DFT results

When the (010) face of Sr₂Si (strontium silicide) (Pnma, No. 62) (slab thickness = 5.1 Å) is calculated with SevenNet-l3i5 (machine-learned potential), the E_surf is 0.28 J/m^2.

We ran PET-MAD-S 1.6 (machine-learned potential) on PdSeS(100) (Pca2₁, No. 29) (slab thickness = 8.5 Å) and found that its E_surf is 0.72 J/m^2.